Computed values

Compound  Symmetry  Theory  Formation energy [eV atom⁻¹]
monoclinic HoNa2O4Sc  P2/m, no. 10  optB86b-vdW  -3.0
monoclinic HO2Sm  P2_1/m, no. 11  vdW-DF-cx  -2.7
cubic In3O8P2  I-43d, no. 220  r2SCAN  -2.1
spinel In2O4Zn  Fd-3m, no. 227  r2SCAN+U  -1.8